r2SCAN + T-matrix and Boltzmann transport predicts that interstitial H in zinc-blende GaAs [F-43m] (charge +1, no free-carrier scattering) (remark: this method missed its lab check on dopants that give free carriers; the defect's scattering is probably a little low; rough, as an atom is too loosely held to be harmonic) has a lattice thermal conductivity at 300 K (1e17 defects/cm³) of 42.5 W/(m K), a lattice thermal conductivity at 300 K (1e18 defects/cm³) of 42.1 W/(m K), a lattice thermal conductivity at 300 K (1e19 defects/cm³) of 38.9 W/(m K), a lattice thermal conductivity at 300 K (1e20 defects/cm³) of 27.2 W/(m K) and a lattice thermal conductivity at 300 K (1e21 defects/cm³) of 12.1 W/(m K).

r2SCAN+rVV10 predicts that SiMe3Cl adsorbed on β-Si3N4(0001) with 6.0 OH and 6.0 NH per nm² (coverage 0.67 per nm², intact) (remark: the surface is metastable, as it has a lower form) has a net Bader charge on the adsorbate of 0.04 e and a vacuum level shift on adsorption of -0.69 eV.

ωB97M-V//ωB97X-D3(BJ) predicts that gaseous SnMe3(NC4H8) (name: trimethyl(pyrrolidino)tin) has a change in the cation's energy on relaxing from the neutral's geometry of -0.79 eV.

RPBE on rescaled r2SCAN geometries predicts that a free-standing 1.35 nm thick (110) film of Rh [Fm-3m] (10 atomic layers) (remark: functionals differ widely on its moments) has a largest atomic magnetic moment of 0.00 μB.

r2SCAN+rVV10 predicts that the reaction Si-O + H2 → Si-H + H-O of one molecule with one Si-O bond in porous carbon-doped oxide (SiCOH) with a methyl-to-silicon ratio of 2:3 (Si27C18O45H54 supercell) (at one 1.61 Å bond picked as typical, with the attacked Si bonded to 4 O, and the leaving O to 2 Si at an angle of 143° to the bond, before the molecule comes) (remark: the glass is a bond-switching model) has a Bader charge of the attacked Si of 3.27 e and a Bader charge of the leaving O of -1.64 e.

HSE06 gives an As dangling-bond defect (two Ga back bonds) in the near-interface region of the Al2O3/GaAs(001) stack with As-terminated GaAs (0.7 Å into the GaAs from interface 1, the upper As-terminated (001) face of GaAs against Al2O3, total charge 0, reaction: As• + H2 → As-H + H) (remark: one path at one site in one model; the released atom ends up bonded, not free; not checked against measurements) an energy of the initial state relative to the neutral dangling bond alone and H2 in the gas of 0.23 eV and a reaction energy from separated reactants to separated products of 1.69 eV.

optB88-vdW//rev-vdW-DF2 predicts that the reaction Mo((CH3)3CN)2(N(CH3)2)2(g) → Mo(s) + (CH3)3CNH2(g) + CH3C(CH2)CH3(g) + 2 CH3NCH2(g) + 1/2 H2(g) + 1/2 N2(g) (remark: this method missed its lab check, putting depositions too far uphill) has an electronic reaction energy of 2.62 eV, a reaction free energy with each gas at 1 bar (200 °C) of -0.66 eV, a reaction free energy with each gas at 1 bar (300 °C) of -1.26 eV and a reaction free energy with each gas at 1 bar (400 °C) of -1.87 eV.

harmonic transition-state theory on RPBE//rev-vdW-DF2 predicts that the reaction AlI2* + CoCl2* → AlClI2* + CoCl* on Al/Co-terminated CoAl(110) (remark: a bond is so stretched that an adsorbate may be little more than its pieces; close to its periodic image, so may depend on the cell's size; only an estimate, as no saddle converged; further bonds break past the saddle) has a log10 of the forward rate constant in s⁻¹ (200 °C, per site at unit coverages) of 13.0, a log10 of the forward rate constant in s⁻¹ (300 °C, per site at unit coverages) of 13.1 and a log10 of the forward rate constant in s⁻¹ (400 °C, per site at unit coverages) of 13.1.

r2SCAN+rVV10 gives a C atom (bonded to 3 H and N; one of 4 alike) of intact adsorbed SiMe2(NMe2)2 on clean C54-TiSi2(001) (coverage 0.64 per nm²) (remark: the thin slab distorts; the surface is metastable, as it has a lower form) a shortest bond length C-H of 1.09 Å, a longest bond length C-H of 1.10 Å, a bond length C-N of 1.49 Å and a height above the adsorbate-free surface's top heavy atom of 2.9 Å.

r2SCAN+rVV10 gives the reaction benzotriazole → C6H4N3* + H* (by N-H scission) on bare Ru(0001) (1.01 nm² cell) a N-H distance at the transition state (a bond that the reaction breaks) of 1.41 Å and a lower bound on the transition state's imaginary frequency of 1298 cm-1.

r2SCAN gives vacancy-assisted Ni migration in TaN [P-6m2, No. 187] (on N's site, paired with a vacancy of N, rich limits set by the pure elements or spontaneous vacancies, ignoring other compounds) (remark: this method missed its lab check; may not be converged with the cell's size; diffusion in real samples may be far faster) an activation energy of diffusion with equilibrium vacancies (Ta-rich) of 4.71 eV and an activation energy of diffusion with equilibrium vacancies (N-rich) of 7.36 eV.

harmonic free energies on r2SCAN+rVV10//rev-vdW-DF2 predicts that the CO(ads) layer on NiSi(010) (Ni/Si-term., b < a < c) (1.16 nm² cell) (remark: not checked against measurements; rough, and ignores reactions) has an equilibrium coverage (200 °C, under 10 Pa of CO) of 6.9 per nm², an equilibrium coverage (300 °C, under 10 Pa of CO) of 3.5 per nm² and an equilibrium coverage (400 °C, under 10 Pa of CO) of 0.0 per nm².

rev-vdW-DF2 gives the step in which surface-bound cyclopentadienyl reacts with one O adatom to leave the CCHCHCHCH ring and OH bound to Ir(211) a C-H distance in the transition state (breaking bond) of 1.46 Å, a H-O distance in the transition state (forming bond) of 1.30 Å, a magnitude of the transition state's imaginary frequency (rigid slab) of 1759 cm-1, a net Bader charge on the adsorbate in the transition state of -0.82 e and a zero-point correction to the forward barrier of -0.20 eV.

transition-state theory on rev-vdW-DF2//r2SCAN+rVV10 gives the reaction C2H5O* → C2H4 + OH* at a full inhibitor layer of ethanol (bound by EtOH + OH* → C2H5O* + H2O; 5.6 per nm²) on Cu native-oxide surrogate, Cu2O(100) with 5.6 bridging OH per square nanometer (1.43 nm² cell) (remark: r2SCAN+rVV10 missed its lab check on layers' densities and losses) a log10 of the net rate per site in s⁻¹, ignoring competing reactions (150 °C) of -13.7, a log10 of the net rate per site in s⁻¹, ignoring competing reactions (250 °C) of -8.5, a log10 of the net rate per site in s⁻¹, ignoring competing reactions (350 °C) of -5.0 and a log10 of the net rate per site in s⁻¹, ignoring competing reactions (450 °C) of -2.4.

RPBE//rev-vdW-DF2 gives the splitting of surface-bound MoO2(NH)Br into surface-bound MoO2(NH) and one bromine adatom on the (001) face of beta-Mo2N terminated by molybdenum and nitrogen (remark: the program warned about an electronic state) an activation barrier from the adsorbed reactant of 0.08 eV.

RPBE//rev-vdW-DF2 predicts that the surface step Co(CH2CHCH2)* + H* → Co* + CH3CHCH2* on the Co/Si-terminated CoSi(100) surface (remark: this method puts whole depositions too far uphill) has a reaction energy (each species adsorbed separately) of 0.28 eV.

CCSD(T)//ωB97X-D3(BJ) gives dissociative electron capture by gaseous CClI to give CCl + I⁻ (remark: not checked against measurements) a thermochemical threshold energy at 0 K of -1.04 eV.

HSE06 predicts that an added Cl atom (bonded to 1 C at 1.79 Å; 0.9 Å into the amorphous SiO2 from the interface at the Si face (0001) of 4H-SiC) at a C dangling bond (backed by three C, a C on a Si site of the top layer) with added Cl (charge 0; at the interface at the Si face (0001) of 4H-SiC) in a stack of polar-face SiO2/4H-SiC interface model 4 (remark: one small model of the interface) has an intrinsic-atomic-orbital (IAO) charge of Cl (ground state) of -0.03 e.

rev-vdW-DF2 gives CH3CHC* on Si-terminated Mo5Si3(110) a shortest bond from adsorbate C to surface Si of 1.92 Å, a shortest bond from adsorbate C to surface Mo of 2.08 Å, a longest C-C bond length within the adsorbate of 1.50 Å and a C-H bond length within the adsorbate of 1.10 Å.

LDA gives wurtzite GaN with In on 25% of the cation sites (stress-free, one quasi-random Ga36In12N48 cell) (remark: not checked against measurements) a longitudinal sound speed along c at open circuit of 7.38 km/s.

r2SCAN+rVV10 predicts that the reaction C4H10O3P* + H2O → BuPO3H2 + OH* at a full inhibitor layer of butylphosphonic acid (bound by BuPO3H2 → PC4H10O3* + ½ H2; 5.4 per nm²) on pristine W(110) (1.48 nm² cell) has a H-O distance at the transition state (a bond that the reaction forms) of 1.06 Å, a O-H distance at the transition state (a bond that the reaction breaks) of 1.47 Å, a O-W distance at the transition state (a bond that the reaction breaks, shorter of two) of 2.18 Å, a O-W distance at the transition state (a bond that the reaction breaks, longer of two) of 2.47 Å, a lower bound on the transition state's imaginary frequency of 231 cm-1 and a zero-point correction to the transition-state energy (relative to the separated reactants) of 0.06 eV.

r2SCAN gives N trapped at a vacancy of Ni in Ni3Si [Pm-3m] (N next to 5 Ni) (remark: not checked against measurements) a binding energy of interstitial N to the vacancy (positive if they attract, without zero-point energy) of 0.88 eV and a binding energy of interstitial N to the vacancy (positive if they attract, with zero-point energy) of 0.89 eV.

r2SCAN+rVV10 predicts that atomic Cl adsorbed on fluorinated anatase TiO2(101), with 5.2 terminal F and 5.2 bridging F per nm² (coverage 0.86 per nm²) has a deformation energy of the surface of 0.01 eV, an interaction energy of the deformed adsorbate and surface of -0.19 eV, a nonlocal dispersion term of the adsorption energy of -0.10 eV and a zero-point energy change on adsorption of 0.01 eV.

rev-vdW-DF2 on r2SCAN+rVV10 geometries predicts that one Pt atom on free-standing monolayer GaSe with one Se vacancy in the upper face (remark: not checked against measurements; the path crosses beside the opening) has a barrier to pass through the sheet from its deepest site of 3.29 eV.

r2SCAN-D4//ωB97X-D3(BJ) predicts that the gas-phase dissociative ionization e⁻ + Se(OH)(OMe) → Se(OMe)⁺ + OH + 2 e⁻ (remark: not checked against measurements) has a thermochemical threshold energy at 0 K of 11.43 eV.

PBE0-D3(BJ)//ωB97X-D3(BJ) predicts that F atom loss from gaseous HfF(OH)2 to form Hf(OH)2 (remark: not checked against measurements) has a bond dissociation energy at 0 K of 6.72 eV.

ωB97X-D3(BJ) gives the insertion reaction ZrCl4 + SiCl2 → Zr(SiCl3)Cl3 in the gas phase (remark: the bond is only partly broken in the product) a Zr-Cl distance (broken bond, in the product) of 2.67 Å, a Zr-Cl Mayer bond order (broken bond, in the product) of 0.44, a Zr-Si distance (new bond in the product) of 2.64 Å, a Zr-Si Mayer bond order (new bond in the product) of 0.79, a Si-Cl distance (new bond in the product) of 2.18 Å and a Si-Cl Mayer bond order (new bond in the product) of 0.85.

r2SCAN with semicore states gives an O atom (bonded to 1 In and 2 Ga at 1.84 to 2.09 Å) in low-density amorphous structure of InGaZnO4 at 4.75 grams per cubic centimetre (defect-free, quenched sample 7) (remark: such values missed their lab check; a learned potential made the glass) a quadrupole coupling C_Q of ¹⁷O of 4.35 MHz.

r2SCAN gives vacancy-assisted Co migration in Nb4N3 [I4/mmm, No. 139] (on Nb's site, paired with a vacancy of Nb) (remark: not checked against measurements; a lower path may be missing; activation energies built on it missed their lab check) a migration barrier (within the (001) plane) of 3.49 eV, a upper bound on the migration barrier (in all three dimensions) of 3.62 eV and a top of the highest hop in which the guest moves (above the lowest guest-vacancy pair) of 1.17 eV.

r2SCAN + a Boltzmann size-effect model gives Ag2SrSi2 [I4/mmm, No. 139] ((101) top surface, current along [010], single crystal with fully diffuse surfaces) (remark: not checked against measurements; its bulk resistivity comes from a calculation that missed its lab check) a square-wire resistivity at 295 K (5 nm wide) of 48.2 μΩ cm, a square-wire resistivity at 295 K (10 nm wide) of 29.8 μΩ cm and a square-wire resistivity at 295 K (20 nm wide) of 20.5 μΩ cm.

rev-vdW-DF2 on r2SCAN+rVV10 geometries predicts that one Br atom on free-standing pristine monolayer h-BN (where it lands) has a net spin moment of 1 μB.

a collision-limit estimate on ωB97M-V//PBE0-D3(BJ) with Lindemann falloff gives the gas-phase reaction Al(N(CH3)2)2Cl → Al(N(CH3)2)Cl + N(CH3)2 (remark: not checked against measurements) a log10 of an upper bound on the rate constant in s⁻¹ (300 °C, in 100 Pa of N2) of -15.5.